DFT results

| Crystal | Symmetry | System | Method | Remark | Maximum zone-center phonon frequency (no LO-TO splitting) [cm^-1] |
|---|---|---|---|---|---|
| CuCo$_{2}$MnN | P4/mmm | - | optPBE-vdW | without LO-TO splitting | 599 |
| Sr3Ag2Mg2P4 | P-3m1 | - | PBEsol | without LO-TO splitting | 331 |
| Mg3PbSe4 | I-42m | - | r2SCAN | without LO-TO splitting | 289 |
| GaPd$_{4}$ | Cmmm | - | r2SCAN | without LO-TO splitting | 237 |
| TaLuBa$_{2}$O$_{6}$ | Fm$\bar{3}$m | - | MACE-MPA-0+D3(BJ) (machine-learned potential) | without LO-TO splitting | 809 |
| Hg$_{3}$NBr$_{3}$ | Pm | - | PET-OMat-S (machine-learned potential) | without LO-TO splitting | 506 |
| Pb6CdSe7 | I4/mmm | - | GFN1-xTB (tight binding) | without LO-TO splitting | 170 |
| 1T-VTe$_{2}$ | P$\bar{3}$m1 | -4.5% biaxial (0001) strain at constant perpendicular cell length | LDA | doubtful; without LO-TO splitting | 329 |
| chalcopyrite MgGeP$_{2}$ | - | under +0.75% shear between [100] and [001] | PBEsol | without LO-TO splitting | 381 |
| Al$_{3}$GaN$_{3}$Sb | P3m1 | - | r2SCAN+rVV10 | without LO-TO splitting | 786 |
| Rh$_{6}$La$_{2}$BC | Fm$\bar{3}$m | - | r2SCAN | without LO-TO splitting | 564 |
| Pt$_{4}$ScHfMg$_{2}$Sr$_{2}$ | C222 | - | r2SCAN | without LO-TO splitting | 311 |
| TiHf$_{2}$Te$_{6}$ | C2/m | - | rVV10 | without LO-TO splitting | 220 |
| AlCo$_{2}$Ge$_{2}$ | P$\bar{3}$m1 | biaxially strained by +2% in the (0001) plane | r2SCAN | without LO-TO splitting | 333 |
| ScInO2 | P63/mmc | - | PBEsol | without LO-TO splitting | 560 |
| RuTiLiSb | F$\bar{4}$3m | - | LDA | without LO-TO splitting | 421 |